First-principles data

* AlRbAsH (space group P6₃mc): revTPSS calculated band gap Eg 2.14 eV
* C₁₈H₁₀F₆ (space group P1̄), at 6 GPa: HSE06+D3 maximum distance from F to its first-shell neighbors 1.343 angstrom, volume change -20.68 %
* SnRh (space group Pnma), -1.2% biaxial strain in the (100) plane: DFT (PBEsol) calculated band gap Eg 0.00 eV
* Pd₂HfMg (space group Cmmm): DFT (r2SCAN) heat of formation -0.71 eV atom⁻¹
* Zn₃Pb₂S₂Se₃ (space group Imm2): PET-OMat-S (machine-learned potential) (remark: without LO-TO splitting) highest-frequency Γ mode without LO–TO splitting 274 1/cm
* CCl₂F₃I (space group Cmce): r2SCAN+rVV10 (remark: doubtful) CBM effective mass 3.39 m_0
* ZnCd₄SeTe₄ (space group R3m): DFT (r2SCAN) V/N 32.6 Å³/atom
* RuCu6Pd2 (space group Immm): DFT (r2SCAN) (remark: doubtful) heat of formation 0.05 eV atom⁻¹